Calculated properties

| compound | symmetry | theory | result |
|---|---|---|---|
| intermetallic RhPdIn2 | Pm-3m | r2SCAN meta-GGA | density 10.75 g cm⁻³; mean nearest-neighbour (NN) spacing 2.791 Å; unit cell dimension a 6.472 Å |
| Hf2VS4Se2 | Cm | vdW-DF-C09 | magnetic moment per atom 0.12 μB/atom |